Relaxed structures from a DFT study of Ti(C6H6)2 adsorbed on Si-terminated C54-TiSi2(111) precovered with 5.5 I per nm²

They can include metastable forms and reference structures, such as a clean host or a free molecule. Learned potentials proposed many of the starting structures, and made any amorphous part.

A slab (I10Si64Ti32), relaxed in rev-vdW-DF2 with the first 40 atoms held:
106
Lattice="13.9682 0 0 -5.9337 13.0041 0 0 0 22.5" pbc="T T F"
Si 10.981 0.555 6
Si 1.509 2.181 6
Si 6.006 3.806 6
Si 10.502 5.432 6
Si 1.03 7.057 6
Si 5.526 8.683 6
Si -3.946 10.308 6
Si 0.551 11.934 6
Si 8.08 1.548 6.934
Si -1.392 3.174 6.934
Si 3.104 4.799 6.934
Si 7.601 6.425 6.934
Si -1.871 8.05 6.934
Si 2.625 9.676 6.934
Si 7.122 11.301 6.934
Si -2.35 12.927 6.934
Ti 13.449 0.798 7.256
Ti 3.977 2.423 7.256
Ti 8.473 4.049 7.256
Ti -0.999 5.674 7.256
Ti 3.498 7.3 7.256
Ti 7.994 8.925 7.256
Ti -1.478 10.551 7.256
Ti 3.019 12.176 7.256
Ti 6.051 0.165 8.19
Ti 10.548 1.791 8.19
Ti 1.076 3.416 8.19
Ti 5.572 5.042 8.19
Ti 10.068 6.667 8.19
Ti 0.597 8.293 8.19
Ti 5.093 9.918 8.19
Ti -4.379 11.544 8.19
Si 1.948 1.04 8.512
Si 6.445 2.666 8.512
Si 10.941 4.291 8.512
Si 1.469 5.917 8.512
Si 5.965 7.542 8.512
Si -3.506 9.168 8.512
Si 0.99 10.793 8.512
Si 5.486 12.419 8.512
Si 8.479 0.488 9.423
Si 12.941 2.098 9.425
Si 3.494 3.721 9.426
Si 8.021 5.349 9.434
Si -1.437 6.983 9.448
Si 3.062 8.601 9.445
Si 7.572 10.223 9.445
Si -1.925 11.875 9.427
Si 4.346 1.319 9.732
Si 8.844 2.934 9.729
Si -0.643 4.561 9.705
Si 3.853 6.187 9.714
Si 8.352 7.821 9.708
Si -1.129 9.473 9.723
Si 3.354 11.099 9.709
Si 7.843 12.715 9.717
Si 1.445 2.282 10.502
Si 5.983 3.928 10.53
Si 10.462 5.538 10.519
Si 1.009 7.147 10.537
Si 5.505 8.78 10.514
Si -3.954 10.418 10.513
Si 0.509 11.995 10.65
Si 10.914 0.601 10.673
Ti 6.773 1.518 11.108
Ti 11.27 3.135 11.098
Ti 1.836 4.746 11.107
Ti 6.337 6.401 11.08
Ti -3.123 8.021 11.102
Ti 1.386 9.611 11.078
Ti 5.888 11.212 11.074
Ti -3.632 12.893 11.114
Ti 13.302 0.815 12.005
Ti 3.883 2.496 11.988
Ti 8.375 4.156 11.951
Ti -1.068 5.716 11.961
Ti 3.402 7.306 12.01
Ti 7.905 8.949 11.993
Ti -1.485 10.614 12.018
Ti 2.947 12.234 11.988
Si 9.168 1.761 12.141
Si -0.258 3.352 12.139
Si 4.319 4.984 12.132
Si 8.764 6.639 12.14
Si 4.714 0.117 12.153
Si -0.677 8.219 12.206
Si 3.798 9.848 12.201
Si 8.275 11.476 12.266
Si 1.52 1.933 12.861
Si 6.066 3.454 12.89
Si 10.6 5.24 12.874
Si 5.615 8.383 12.915
Si -3.832 10.063 12.894
Si 1.122 6.735 12.954
Si 11.1 1.159 13.272
Si 0.719 12.389 13.254
I -0.671 9.574 14.605
I 3.786 11.188 14.575
I 7.861 12.561 14.693
I 7.638 4.082 14.833
I -0.21 5.327 14.845
I 8.74 8.465 14.809
I 3.175 2.278 14.867
I 4.271 6.996 14.861
I 10.983 2.125 15.637
I 6.474 0.185 15.677

A slab (I10Si64Ti32), relaxed in rev-vdW-DF2 with the first 40 atoms held:
106
Lattice="13.9682 0 0 -5.9337 13.0041 0 0 0 22.5" pbc="T T F"
Si 10.981 0.555 6
Si 1.509 2.181 6
Si 6.006 3.806 6
Si 10.502 5.432 6
Si 1.03 7.057 6
Si 5.526 8.683 6
Si -3.946 10.308 6
Si 0.551 11.934 6
Si 8.08 1.548 6.934
Si -1.392 3.174 6.934
Si 3.104 4.799 6.934
Si 7.601 6.425 6.934
Si -1.871 8.05 6.934
Si 2.625 9.676 6.934
Si 7.122 11.301 6.934
Si -2.35 12.927 6.934
Ti 13.449 0.798 7.256
Ti 3.977 2.423 7.256
Ti 8.473 4.049 7.256
Ti -0.999 5.674 7.256
Ti 3.498 7.3 7.256
Ti 7.994 8.925 7.256
Ti -1.478 10.551 7.256
Ti 3.019 12.176 7.256
Ti 6.051 0.165 8.19
Ti 10.548 1.791 8.19
Ti 1.076 3.416 8.19
Ti 5.572 5.042 8.19
Ti 10.068 6.667 8.19
Ti 0.597 8.293 8.19
Ti 5.093 9.918 8.19
Ti -4.379 11.544 8.19
Si 1.948 1.04 8.512
Si 6.445 2.666 8.512
Si 10.941 4.291 8.512
Si 1.469 5.917 8.512
Si 5.965 7.542 8.512
Si -3.506 9.168 8.512
Si 0.99 10.793 8.512
Si 5.486 12.419 8.512
Si 12.993 2.114 9.432
Si 8.003 5.352 9.43
Si 3.042 8.616 9.432
Si -1.948 11.854 9.43
Si 8.492 0.473 9.455
Si 3.497 3.737 9.452
Si -1.459 6.975 9.455
Si 7.514 10.239 9.452
Si 4.303 1.329 9.719
Si 8.819 2.946 9.73
Si -0.635 4.568 9.712
Si 3.838 6.224 9.733
Si 8.32 7.831 9.719
Si -1.132 9.449 9.73
Si 3.382 11.07 9.712
Si 7.856 12.726 9.733
Si 10.899 0.657 10.482
Si 5.94 3.884 10.462
Si 10.431 5.534 10.483
Si 0.948 7.159 10.482
Si -4.011 10.386 10.462
Si 0.48 12.036 10.483
Si 1.468 2.244 10.65
Si 5.486 8.746 10.65
Ti 6.799 1.499 11.118
Ti 11.278 3.144 11.116
Ti 1.798 4.782 11.104
Ti 6.347 6.328 11.103
Ti -3.152 8.001 11.118
Ti 1.327 9.646 11.116
Ti 5.815 11.284 11.104
Ti -3.604 12.83 11.103
Ti -1.049 5.791 11.929
Ti 2.968 12.293 11.929
Ti 13.475 0.925 12.011
Ti 3.836 2.468 11.99
Ti 8.417 4.128 11.96
Ti 3.524 7.427 12.011
Ti 7.853 8.97 11.99
Ti -1.533 10.63 11.96
Si -0.284 3.42 12.13
Si 3.733 9.922 12.13
Si 4.708 0.135 12.3
Si 4.154 5.022 12.269
Si 8.725 6.637 12.3
Si 8.171 11.524 12.269
Si 9.135 1.797 12.357
Si -0.816 8.299 12.357
Si 11.102 0.505 12.811
Si 6.059 3.688 12.78
Si 10.591 5.227 12.827
Si 1.152 7.007 12.811
Si -3.892 10.19 12.78
Si 0.64 11.729 12.827
Si 1.623 2.697 13.262
Si 5.641 9.199 13.262
I 4.208 6.397 14.632
I -5.743 12.899 14.632
I 4.485 1.324 14.716
I 8.502 7.826 14.716
I 8.729 3.04 14.763
I -1.724 5.418 14.831
I -1.222 9.542 14.763
I 2.294 11.92 14.831
I 1.443 3.522 15.678
I 5.46 10.024 15.678

A slab (I10Si64Ti32), relaxed in rev-vdW-DF2 with the first 40 atoms held:
106
Lattice="13.9682 0 0 -5.9337 13.0041 0 0 0 22.5" pbc="T T F"
Si 10.981 0.555 6
Si 1.509 2.181 6
Si 6.006 3.806 6
Si 10.502 5.432 6
Si 1.03 7.057 6
Si 5.526 8.683 6
Si -3.946 10.308 6
Si 0.551 11.934 6
Si 8.08 1.548 6.934
Si -1.392 3.174 6.934
Si 3.104 4.799 6.934
Si 7.601 6.425 6.934
Si -1.871 8.05 6.934
Si 2.625 9.676 6.934
Si 7.122 11.301 6.934
Si -2.35 12.927 6.934
Ti 13.449 0.798 7.256
Ti 3.977 2.423 7.256
Ti 8.473 4.049 7.256
Ti -0.999 5.674 7.256
Ti 3.498 7.3 7.256
Ti 7.994 8.925 7.256
Ti -1.478 10.551 7.256
Ti 3.019 12.176 7.256
Ti 6.051 0.165 8.19
Ti 10.548 1.791 8.19
Ti 1.076 3.416 8.19
Ti 5.572 5.042 8.19
Ti 10.068 6.667 8.19
Ti 0.597 8.293 8.19
Ti 5.093 9.918 8.19
Ti -4.379 11.544 8.19
Si 1.948 1.04 8.512
Si 6.445 2.666 8.512
Si 10.941 4.291 8.512
Si 1.469 5.917 8.512
Si 5.965 7.542 8.512
Si -3.506 9.168 8.512
Si 0.99 10.793 8.512
Si 5.486 12.419 8.512
Si 8.446 0.474 9.422
Si 12.958 2.094 9.44
Si 3.509 3.722 9.427
Si -1.429 6.973 9.45
Si 3.071 8.598 9.443
Si 7.549 10.249 9.428
Si -1.953 11.868 9.426
Si 8.026 5.348 9.453
Si 4.351 1.31 9.739
Si 8.837 2.923 9.729
Si -0.643 4.556 9.703
Si 3.858 6.193 9.706
Si 8.341 7.848 9.735
Si -1.145 9.47 9.712
Si 3.343 11.091 9.714
Si 7.88 12.699 9.732
Si 10.879 0.668 10.508
Si 1.477 2.301 10.52
Si 5.988 3.926 10.52
Si 10.453 5.513 10.497
Si 1.008 7.149 10.52
Si 5.518 8.802 10.511
Si -3.985 10.363 10.652
Si 0.479 11.982 10.656
Ti 6.776 1.506 11.123
Ti 11.284 3.13 11.126
Ti 1.853 4.77 11.091
Ti 6.34 6.409 11.086
Ti -3.11 7.971 11.111
Ti 1.389 9.594 11.077
Ti 5.837 11.277 11.104
Ti -3.662 12.895 11.108
Ti 13.355 0.882 11.987
Ti 3.906 2.519 11.99
Ti 8.418 4.123 11.953
Ti -1.047 5.711 11.959
Ti 3.419 7.312 11.994
Ti 7.967 9.02 12.02
Ti -1.551 10.6 11.99
Ti 2.865 12.202 12.004
Si 4.663 0.119 12.14
Si -0.195 3.378 12.133
Si 4.339 5.003 12.134
Si 8.245 11.516 12.15
Si 9.207 1.753 12.203
Si -0.686 8.228 12.215
Si 8.71 6.641 12.256
Si 3.78 9.852 12.252
Si 10.617 5.27 12.833
Si 10.994 0.31 12.856
Si 1.561 1.883 12.879
Si 6.109 3.505 12.889
Si 1.133 6.765 12.925
Si 5.634 8.433 12.894
Si -3.789 10.772 13.246
Si 0.628 12.4 13.273
I 8.725 7.989 14.64
I -0.794 9.486 14.593
I 3.398 10.933 14.687
I 3.155 2.433 14.843
I -0.232 5.32 14.845
I 4.268 6.869 14.82
I 12.63 0.7 14.872
I 7.734 3.918 14.888
I 6.3 0.123 15.707
I -3.984 11.566 15.669

A slab (I10Si64Ti32), relaxed in rev-vdW-DF2 with the first 40 atoms held:
106
Lattice="13.9682 0 0 -5.9337 13.0041 0 0 0 22.5" pbc="T T F"
Si 10.981 0.555 6
Si 1.509 2.181 6
Si 6.006 3.806 6
Si 10.502 5.432 6
Si 1.03 7.057 6
Si 5.526 8.683 6
Si -3.946 10.308 6
Si 0.551 11.934 6
Si 8.08 1.548 6.934
Si -1.392 3.174 6.934
Si 3.104 4.799 6.934
Si 7.601 6.425 6.934
Si -1.871 8.05 6.934
Si 2.625 9.676 6.934
Si 7.122 11.301 6.934
Si -2.35 12.927 6.934
Ti 13.449 0.798 7.256
Ti 3.977 2.423 7.256
Ti 8.473 4.049 7.256
Ti -0.999 5.674 7.256
Ti 3.498 7.3 7.256
Ti 7.994 8.925 7.256
Ti -1.478 10.551 7.256
Ti 3.019 12.176 7.256
Ti 6.051 0.165 8.19
Ti 10.548 1.791 8.19
Ti 1.076 3.416 8.19
Ti 5.572 5.042 8.19
Ti 10.068 6.667 8.19
Ti 0.597 8.293 8.19
Ti 5.093 9.918 8.19
Ti -4.379 11.544 8.19
Si 1.948 1.04 8.512
Si 6.445 2.666 8.512
Si 10.941 4.291 8.512
Si 1.469 5.917 8.512
Si 5.965 7.542 8.512
Si -3.506 9.168 8.512
Si 0.99 10.793 8.512
Si 5.486 12.419 8.512
Si 8.445 0.473 9.424
Si 12.966 2.096 9.426
Si 3.525 3.723 9.434
Si 8.035 5.357 9.447
Si -1.435 6.976 9.445
Si 3.076 8.598 9.445
Si 7.546 10.25 9.427
Si -1.951 11.867 9.423
Si 4.348 1.309 9.729
Si 8.829 2.935 9.705
Si -0.643 4.561 9.714
Si 3.855 6.195 9.708
Si 8.342 7.847 9.723
Si -1.143 9.473 9.709
Si 3.347 11.089 9.717
Si 7.885 12.699 9.732
Si 10.917 0.657 10.502
Si 1.486 2.303 10.53
Si 5.966 3.912 10.519
Si 10.481 5.522 10.537
Si 1.01 7.154 10.514
Si 5.517 8.792 10.513
Si -3.987 10.37 10.65
Si 0.484 11.979 10.673
Ti 6.774 1.509 11.097
Ti 11.308 3.122 11.107
Ti 1.841 4.775 11.08
Ti 6.348 6.395 11.102
Ti -3.11 7.986 11.078
Ti 1.391 9.587 11.074
Ti 5.839 11.267 11.115
Ti -3.657 12.897 11.108
Ti 13.355 0.871 11.989
Ti 3.879 2.53 11.951
Ti 8.403 4.09 11.96
Ti -1.096 5.68 12.009
Ti 3.408 7.323 11.993
Ti 7.985 8.989 12.017
Ti -1.549 10.608 11.988
Ti 2.872 12.194 12.005
Si 4.672 0.136 12.141
Si 9.213 1.727 12.139
Si -0.179 3.359 12.134
Si 4.268 5.014 12.14
Si 8.794 6.593 12.205
Si -0.698 8.221 12.2
Si 8.252 11.495 12.153
Si 3.779 9.85 12.266
Si 10.992 0.307 12.861
Si 1.569 1.83 12.891
Si 6.104 3.613 12.875
Si 1.118 6.756 12.916
Si 5.639 8.435 12.896
Si 10.593 5.11 12.955
Si -3.777 10.763 13.254
Si 0.67 12.537 13.271
I 8.8 7.948 14.605
I -0.711 9.56 14.575
I 3.366 10.936 14.692
I 3.143 2.457 14.833
I 9.262 3.7 14.845
I 4.241 6.84 14.81
I 12.645 0.655 14.867
I -0.229 5.368 14.861
I 6.485 0.496 15.637
I -3.958 11.562 15.677

A slab (C12H12I10Si64Ti33, net moment 0.9 μB), relaxed in rev-vdW-DF2 with the first 40 atoms held:
131
Lattice="13.9682 0 0 -5.9337 13.0041 0 0 0 27.5" pbc="T T F"
Si 10.981 0.555 6
Si 1.509 2.181 6
Si 6.006 3.806 6
Si 10.502 5.432 6
Si 1.03 7.057 6
Si 5.526 8.683 6
Si -3.946 10.308 6
Si 0.551 11.934 6
Si 8.08 1.548 6.934
Si -1.392 3.174 6.934
Si 3.104 4.799 6.934
Si 7.601 6.425 6.934
Si -1.871 8.05 6.934
Si 2.625 9.676 6.934
Si 7.122 11.301 6.934
Si -2.35 12.927 6.934
Ti 13.449 0.798 7.256
Ti 3.977 2.423 7.256
Ti 8.473 4.049 7.256
Ti -0.999 5.674 7.256
Ti 3.498 7.3 7.256
Ti 7.994 8.925 7.256
Ti -1.478 10.551 7.256
Ti 3.019 12.176 7.256
Ti 6.051 0.165 8.19
Ti 10.548 1.791 8.19
Ti 1.076 3.416 8.19
Ti 5.572 5.042 8.19
Ti 10.068 6.667 8.19
Ti 0.597 8.293 8.19
Ti 5.093 9.918 8.19
Ti -4.379 11.544 8.19
Si 1.948 1.04 8.512
Si 6.445 2.666 8.512
Si 10.941 4.291 8.512
Si 1.469 5.917 8.512
Si 5.965 7.542 8.512
Si -3.506 9.168 8.512
Si 0.99 10.793 8.512
Si 5.486 12.419 8.512
Si 8.493 0.477 9.444
Si 12.962 2.12 9.426
Si 3.509 3.711 9.434
Si -1.457 6.993 9.434
Si 3.006 8.597 9.431
Si 7.524 10.226 9.442
Si -1.934 11.855 9.433
Si 8.024 5.337 9.453
Si 4.346 1.303 9.721
Si 8.837 2.927 9.733
Si -0.653 4.594 9.734
Si 3.829 6.198 9.725
Si 8.345 7.804 9.725
Si -1.117 9.447 9.736
Si 3.359 11.079 9.699
Si 7.851 12.708 9.73
Si 1.425 2.262 10.487
Si 5.952 3.914 10.494
Si 10.436 5.537 10.534
Si 5.475 8.79 10.49
Si -3.98 10.429 10.509
Si 10.914 0.67 10.55
Si 0.475 12.022 10.603
Si 0.981 7.1 10.664
Ti 6.811 1.514 11.139
Ti 11.284 3.148 11.105
Ti 1.859 4.692 11.098
Ti 6.316 6.392 11.111
Ti -3.17 8.026 11.103
Ti 1.338 9.627 11.098
Ti 5.858 11.258 11.113
Ti -3.63 12.898 11.101
Ti 13.369 0.828 12.018
Ti 3.916 2.5 11.956
Ti 8.422 4.122 11.96
Ti -0.997 5.782 12.041
Ti 3.379 7.327 12.005
Ti 7.937 8.978 11.981
Ti -1.523 10.7 11.986
Ti 2.902 12.214 11.968
Si -0.769 8.308 12.139
Si 3.769 9.865 12.123
Si 4.722 0.166 12.151
Si 9.264 1.756 12.222
Si -0.254 3.386 12.175
Si 8.736 6.628 12.178
Si 8.294 11.485 12.248
Si 4.262 4.997 12.278
Si 1.578 2.028 12.843
Si 6.092 3.513 12.838
Si 5.581 8.472 12.845
Si -3.852 9.982 12.849
Si 11.042 0.304 12.946
Si 10.635 5.264 12.888
Si 1.164 7.657 13.235
Si 0.661 12.158 13.197
I 3.848 6.144 14.713
I -0.284 4.93 14.807
I 3.998 11.616 14.766
I 8.048 12.684 14.758
I 3.296 2.13 14.864
I 7.52 4.099 14.935
I 7.301 8.659 14.915
I -2.314 10.483 14.854
H 12.352 2.219 14.952
H 9.901 2.353 15.284
H 9.598 6.59 15.445
H -1.989 7.324 15.432
I 1.14 8.759 15.58
I 0.49 12.969 15.665
C 11.956 2.406 15.949
C 10.576 2.493 16.13
C 10.225 6.446 16.326
C -2.414 6.871 16.328
H -0.035 2.533 16.876
C -1.11 2.592 17.044
Ti 11.518 4.543 16.956
C 10.058 2.825 17.408
H -0.531 6.974 17.426
H 8.649 5.492 17.497
C 9.692 5.803 17.481
C -1.576 6.669 17.468
H 8.982 2.892 17.555
C 12.345 2.797 18.333
C 10.95 2.922 18.518
C 10.482 5.744 18.666
C -2.138 6.154 18.651
H -0.948 2.897 19.183
H 10.554 3.087 19.518
H -1.524 6.045 19.546
H 10.049 5.344 19.581

A slab (C12H12I10Si64Ti33, net moment 0.9 μB), relaxed in rev-vdW-DF2 with the first 40 atoms held:
131
Lattice="13.9682 0 0 -5.9337 13.0041 0 0 0 27.5" pbc="T T F"
Si 10.981 0.555 6
Si 1.509 2.181 6
Si 6.006 3.806 6
Si 10.502 5.432 6
Si 1.03 7.057 6
Si 5.526 8.683 6
Si -3.946 10.308 6
Si 0.551 11.934 6
Si 8.08 1.548 6.934
Si -1.392 3.174 6.934
Si 3.104 4.799 6.934
Si 7.601 6.425 6.934
Si -1.871 8.05 6.934
Si 2.625 9.676 6.934
Si 7.122 11.301 6.934
Si -2.35 12.927 6.934
Ti 13.449 0.798 7.256
Ti 3.977 2.423 7.256
Ti 8.473 4.049 7.256
Ti -0.999 5.674 7.256
Ti 3.498 7.3 7.256
Ti 7.994 8.925 7.256
Ti -1.478 10.551 7.256
Ti 3.019 12.176 7.256
Ti 6.051 0.165 8.19
Ti 10.548 1.791 8.19
Ti 1.076 3.416 8.19
Ti 5.572 5.042 8.19
Ti 10.068 6.667 8.19
Ti 0.597 8.293 8.19
Ti 5.093 9.918 8.19
Ti -4.379 11.544 8.19
Si 1.948 1.04 8.512
Si 6.445 2.666 8.512
Si 10.941 4.291 8.512
Si 1.469 5.917 8.512
Si 5.965 7.542 8.512
Si -3.506 9.168 8.512
Si 0.99 10.793 8.512
Si 5.486 12.419 8.512
Si 8.465 0.481 9.439
Si 3.512 3.735 9.438
Si 8.017 5.347 9.411
Si -1.472 6.981 9.434
Si -1.95 11.866 9.422
Si 12.995 2.085 9.456
Si 3.052 8.586 9.464
Si 7.518 10.24 9.467
Si 4.319 1.335 9.715
Si 8.824 2.948 9.732
Si -0.638 4.551 9.73
Si 8.332 7.846 9.719
Si -1.142 9.46 9.724
Si 3.37 11.069 9.711
Si 7.887 12.693 9.732
Si 3.869 6.181 9.757
Si 10.887 0.644 10.479
Si 1.456 2.301 10.539
Si 5.905 3.886 10.501
Si 10.49 5.541 10.505
Si 0.964 7.171 10.509
Si -3.992 10.432 10.547
Si 0.474 12.056 10.484
Si 5.473 8.769 10.67
Ti 6.813 1.507 11.128
Ti 11.288 3.118 11.128
Ti 1.819 4.786 11.131
Ti 6.373 6.358 11.086
Ti -3.131 8.02 11.1
Ti 1.283 9.67 11.066
Ti -3.62 12.919 11.081
Ti 5.854 11.284 11.239
Ti 13.421 0.869 11.966
Ti 3.929 2.528 11.989
Ti 8.438 4.109 11.979
Ti -1.059 5.733 11.975
Ti 3.371 7.404 11.98
Ti -1.558 10.603 12.007
Ti 2.951 12.257 11.959
Si 8.796 6.61 12.098
Ti 7.851 8.941 12.075
Si 3.714 9.872 12.052
Si 4.718 0.149 12.173
Si -0.266 3.379 12.177
Si 4.185 5.088 12.249
Si -0.728 8.251 12.236
Si 8.395 11.54 12.184
Si 9.198 1.769 12.314
Si 11.063 0.408 12.824
Si 6.105 3.876 12.845
Si 0.63 11.797 12.838
Si 1.63 2.003 12.895
Si 10.592 5.2 12.868
Si 1.069 6.754 12.868
Si -3.852 10.039 12.958
Si 5.541 7.548 13.264
I 6.145 10.134 14.061
I 4.69 1.682 14.837
I 8.744 3.018 14.785
I 9.251 8.297 14.821
I -0.924 9.55 14.764
I -1.683 5.419 14.925
I 2.58 11.793 14.875
I 12.475 0.919 14.999
I 2.389 7.357 14.968
H -2.577 11.99 15.111
H 2.984 4.129 15.236
H 0.61 3.404 15.395
H -5.021 12.239 15.421
I 6.034 6.391 15.519
C -2.97 12.254 16.093
C 2.597 3.748 16.181
C 1.269 3.327 16.261
C -4.345 12.4 16.262
Ti 2.581 1.463 16.977
H -0.99 12.38 17.013
H 4.518 3.935 17.202
C -2.063 12.481 17.175
C 3.475 3.636 17.302
C 0.782 2.772 17.478
C -4.854 12.82 17.519
H -0.259 2.463 17.553
H 8.041 12.931 17.66
C -2.57 12.779 18.449
C 2.964 3.203 18.538
C 1.619 2.788 18.633
C -3.961 12.948 18.625
H -1.893 12.911 19.293
H 3.611 3.16 19.414
H 1.58 0.177 19.613
H 1.224 2.454 19.59

A slab (C12H12I10Si64Ti33), relaxed in rev-vdW-DF2 with the first 40 atoms held:
131
Lattice="13.9682 0 0 -5.9337 13.0041 0 0 0 27.5" pbc="T T F"
Si 10.981 0.555 6
Si 1.509 2.181 6
Si 6.006 3.806 6
Si 10.502 5.432 6
Si 1.03 7.057 6
Si 5.526 8.683 6
Si -3.946 10.308 6
Si 0.551 11.934 6
Si 8.08 1.548 6.934
Si -1.392 3.174 6.934
Si 3.104 4.799 6.934
Si 7.601 6.425 6.934
Si -1.871 8.05 6.934
Si 2.625 9.676 6.934
Si 7.122 11.301 6.934
Si -2.35 12.927 6.934
Ti 13.449 0.798 7.256
Ti 3.977 2.423 7.256
Ti 8.473 4.049 7.256
Ti -0.999 5.674 7.256
Ti 3.498 7.3 7.256
Ti 7.994 8.925 7.256
Ti -1.478 10.551 7.256
Ti 3.019 12.176 7.256
Ti 6.051 0.165 8.19
Ti 10.548 1.791 8.19
Ti 1.076 3.416 8.19
Ti 5.572 5.042 8.19
Ti 10.068 6.667 8.19
Ti 0.597 8.293 8.19
Ti 5.093 9.918 8.19
Ti -4.379 11.544 8.19
Si 1.948 1.04 8.512
Si 6.445 2.666 8.512
Si 10.941 4.291 8.512
Si 1.469 5.917 8.512
Si 5.965 7.542 8.512
Si -3.506 9.168 8.512
Si 0.99 10.793 8.512
Si 5.486 12.419 8.512
Si 8.448 0.478 9.424
Si 12.963 2.093 9.444
Si 3.498 3.722 9.438
Si 8 5.347 9.447
Si -1.46 6.98 9.448
Si 3.058 8.593 9.448
Si 7.545 10.241 9.442
Si -1.941 11.873 9.427
Si 4.343 1.314 9.735
Si 8.829 2.93 9.739
Si -0.644 4.557 9.724
Si 3.856 6.183 9.714
Si 8.344 7.837 9.726
Si -1.138 9.478 9.728
Si 3.345 11.091 9.73
Si 7.873 12.692 9.742
Si 10.878 0.672 10.505
Si 1.438 2.307 10.517
Si 5.928 3.929 10.512
Si 10.467 5.55 10.494
Si 0.976 7.152 10.482
Si 5.48 8.788 10.489
Si -4.002 10.396 10.566
Si 0.491 11.99 10.653
Ti 6.777 1.52 11.127
Ti 11.274 3.152 11.115
Ti 1.819 4.78 11.109
Ti 6.316 6.402 11.115
Ti -3.124 8.015 11.121
Ti 1.385 9.587 11.102
Ti 5.843 11.276 11.142
Ti -3.657 12.9 11.116
Ti 13.351 0.902 11.985
Ti 3.898 2.535 11.981
Ti 8.435 4.124 11.989
Ti -1.024 5.746 11.98
Ti 3.464 7.374 11.956
Ti 8.007 9.033 12.001
Ti -1.494 10.642 12.011
Ti 2.855 12.226 12.009
Si 4.663 0.154 12.137
Si 8.77 6.639 12.119
Si 9.212 1.762 12.206
Si -0.225 3.4 12.16
Si 4.283 5.039 12.179
Si -0.717 8.268 12.239
Si 8.221 11.562 12.199
Si 3.724 9.895 12.311
Si 10.999 0.312 12.848
Si 1.166 6.867 12.836
Si 5.659 8.56 12.815
Si 1.558 1.921 12.87
Si 6.091 3.598 12.873
Si 10.612 5.233 12.853
Si -3.816 10.471 13.017
Si 0.617 12.414 13.262
I 8.82 7.99 14.716
I -0.77 9.557 14.658
I 3.369 11.011 14.745
I 12.529 1 14.915
I 3.134 2.337 14.885
I 7.749 3.955 14.927
I -1.638 5.33 14.929
I 3.056 6.828 14.912
H 6.702 10.786 15.326
I 6.279 0.171 15.724
H 6.037 8.404 15.659
I -4.189 11.488 15.778
C 6.661 10.366 16.332
H -2.769 7.885 16.476
C 6.322 9.016 16.515
H 7.165 12.252 17.284
C -3.297 8.206 17.373
C 6.938 11.2 17.447
H 9.443 6.391 17.505
Ti 8.558 9.389 17.51
H -2.251 10.078 17.462
C 6.383 8.444 17.794
H 6.15 7.388 17.934
C 9.66 7.365 17.941
C -3.006 9.449 17.932
C 6.924 10.662 18.734
C 6.676 9.278 18.908
C -3.753 9.946 19.036
C 9.111 7.75 19.179
H -3.547 10.931 19.45
H 7.129 11.296 19.597
H 8.404 7.09 19.682
C 9.359 9.03 19.705
H 6.659 8.857 19.91
H 8.86 9.337 20.624
